Calculated properties

Calculations on the etch step (*O)SiF3 + HF(g) + NH3(g) → *OH + NH3(g) + SiF4(g) (HF breaking the last Si-O back bond, with NH3 as the proton's relay; once the site has reacted with 1 HF) on hydroxylated (0001) surface of α-quartz SiO2 with 9.7 geminal silanol groups nm⁻² (1.44 nm² cell) with ωB97M-V//r2SCAN+rVV10 (remark: r2SCAN+rVV10 missed its lab check on barriers; a barrierless path may exist; a lower path may exist) yield a ΔE‡ from an intermediate of 1.25 eV, a transition-state energy relative to the separated reactants of -0.44 eV, a reverse barrier height referenced to an intermediate of 0.91 eV and an overall barrier height with desorption, max(E_j − E_i) for state j after state i of 1.52 eV.

With RPBE//r2SCAN+rVV10, we obtain for the etch step (*N)SiF3 + HF(g) → *NH + SiF4(g) (HF breaking the last Si-N back bond, with a neighbouring group of the surface as the proton's relay; once the site has reacted with 2 HF) on amorphous Si3N4 with 4.3 NH2 and 4.3 NH per nm² (at the Si that starts bonded to F at 1.57, F at 1.58, F at 1.59 and N at 1.68 Å, whose 1.68 Å bond breaks, 1.16 nm² cell) (remark: r2SCAN+rVV10 missed its lab check on barriers; a higher saddle may lie on the way; its edge-sharing tetrahedra may be unusually reactive; one patch of a glass that a learned potential made; one site of one small amorphous model; the reference surface relaxed to a lower form; the surface is metastable, as it has a lower form) an activation energy from the adsorbed state of 0.62 eV, a transition-state energy relative to the separated reactants of 0.17 eV, a transition-state energy relative to the adsorbed products of 1.26 eV and an overall barrier height (greatest energy of any state above any preceding one, desorption steps included) of 0.62 eV.

Calculations on the reaction B(CH3)3(g) → B(CH3)2* + CH3* (dissociative adsorption) at the two atoms of one dimer (bare Si and bare Si) on otherwise Cl-covered Si(001)-2×1 (2.36 nm² cell) with HSE06-D3(BJ)//r2SCAN+rVV10 with a ωB97M-V cluster correction (remark: r2SCAN+rVV10 missed its lab check on barriers) yield an activation energy from the adsorbed state of 0.14 eV, a transition-state energy relative to the separated reactants of -0.32 eV, an E_a,rev of 1.98 eV and an overall kinetic barrier (largest E_later − E_earlier over all pairs of states) of 0.14 eV.

Calculations on the etch step F(g) → F (on its neighbour Ge), with the surface's Ge-Ge parted (the first reaction of F• near the Ge-Ge chain bond of (*Ge)(*GeF)2GeF) on Ge(110) covered by 1 ML F (one per top Ge atom) (1.36 nm² cell) with r2SCAN+rVV10 (remark: this method missed its lab check on barriers; another bond may react more easily; no saddle was found; semilocal DFT tends to lower or remove radicals' barriers) yield an activation energy from the initial state of 0.00 eV.

Calculations on the etch step *YF + HF(g) → *YF-F + H (on 1 O), where F is shared with Y and Y (HF splitting its H-F bond) on fluorinated bixbyite Y2O3(111) at a bridging F coverage of 3.1 nm⁻² (at a site with one Y that starts bonded to O at 2.21, O at 2.27, O at 2.30, O at 2.32, O at 2.34 and F at 2.40 Å, 1.94 nm² cell) with r2SCAN+rVV10 (remark: not checked against measurements; no saddle was found) yield an activation energy relative to the start of the reaction path of 0.00 eV.